Simulation summary

tetragonal AgAlSe₄Zn₂ (I-42m, tetragonal) by HSE06 => calculated band gap 2.26 eV
orthorhombic Al₂LaO₆Y (Imm2, orthorhombic) by r2SCAN => calculated least direct gap 4.67 eV
VO3 (threefold site) adjacent to Ti and Nb in ZrO₂ with Δμ(O) = −4 eV by VASP (PBEsol, Makov-Payne) => depth of the first electron 1.54 eV, relaxation energy of the first electron 0.724 eV, optical depth of the first electron 2.27 eV, correlation energy U 0.539 eV, binding energy 0.0321 eV
rhombohedral ordered BeTe₀.₂₅Se₀.₇₅ (R3m, rhombohedral) by HSE06 => calculated band gap 2.31 eV
orthorhombic Ag₂La (Imma, orthorhombic) by r2SCAN+rVV10 => net magnetic moment 0.00 μB/atom
D022 Al₃Hf(110) slab (I4/mmm, tetragonal) by PBE => surface energy 1.76 J/m2
orthorhombic InPt₂Sb (Pmmn, orthorhombic) by r2SCAN => net magnetic moment 0.00 μB/atom
monoclinic ClNbO₂ (P2₁/m, monoclinic) by r2SCAN+D4 => volume 18.5 Å³/atom